Computed values

We ran DFT (LDA) on IrSnTe4 (P2/m) and found that its Debye temperature derived from elastic moduli is 216.4 K.

We ran r2SCAN+rVV10 on Ni2AgSn (Ama2) (at a pressure of 2 GPa) and found that its DOS near E_F (about ±0.2 eV) is 0.600 states/eV per atom.

We ran DFT-PBEsol on GdNbO4 (C2/c) and found that its largest local magnetic moment (spin contribution) is 6.874 μ_B.

When Mn3Fe3Co2Pd2 (P4mm) is calculated with PET-OMat-S (machine-learned potential), the minimum optical phonon frequency ω_min at the Γ point (imaginary modes negative) is 67.77 cm-1.

We ran DFT (r2SCAN) on Li2PbPH (Cmcm) and found that its ΔH_f is -0.30 eV/atom.

When lanthanum monosilicate (C2/c) (-3% equibiaxial strain in (001)) is calculated with DFT (r2SCAN) (remark: doubtful), the m_h* (harmonic average over directions) is 2.886 mₑ.

When NiAg2Mn2O6 (R-3) is calculated with PBEsol+SOC (remark: not the ground state), the total magnetic moment per atom is 0.73 μ_B/atom.

We ran PBEsol+DMFT on Y2TiCoSi2 (P-4m2) and found that its max. long-lived d moment (PM state) is 0.308 μ_B, its max. instantaneous d moment is 1.628 μ_B and its m*/m_band is 1.155.

When Mn3Co4Pt (P-4m2) (+3% [100]/[001] shear strain) is calculated with DFT-PBEsol (remark: doubtful: a reported test of magnetic order or of stability may not show what is said of it), the largest local magnetic moment (spin contribution) is 2.833 μ_B.

When Mn6PtAl (Pm-3) is calculated with DFT-PBEsol, the average volume per atom is 11.4 Å³/atom.

We ran DFT-PBEsol on Cs2FeBrF6 (I4/mmm) (+2.4% uniaxial strain along [110], other dimensions held) and found that its largest local magnetic moment (spin contribution) is 4.049 μ_B, its strain energy is 0.927 meV/atom and its uniaxial stress σ (positive in tension) is 0.951 GPa.

When TiCu2Pt (P4/mmm) is calculated with PET-OMat-S (machine-learned potential), the average volume per atom is 14.0 Å³/atom.

When C18H22Al2O4Se2 (P-1) (at a pressure of 1 GPa) is calculated with HSE06+D3, the maximum first-shell Se–neighbour separation r_max is 1.907 Å and the volume strain ε_V is -8.265 %.

When CaTaNO2 (I4/mcm) is calculated with GAM, the average volume per atom is 12.5 Å³/atom.

We ran DFT (r2SCAN) on RaMgAsH (P3m1) and found that its elastic constant C13 is 21.42 GPa, its elastic constant C33 is 50.35 GPa, its elastic constant C44 is 31.67 GPa, its Voigt-Reuss-Hill Poisson ratio ν_VRH is 0.228, its isotropic aggregate V_P is 3.693 km s⁻¹ and its shear sound speed (polycrystalline) is 2.192 km s⁻¹.

We ran PET-OMat-S (machine-learned potential) on Ge5Se7 (C2/m) (remark: doubtful: it relaxed to a cell whose proportions differ from the given one's by over 8%; without LO-TO splitting) and found that its highest-frequency Γ mode without LO–TO splitting is 232 cm-1.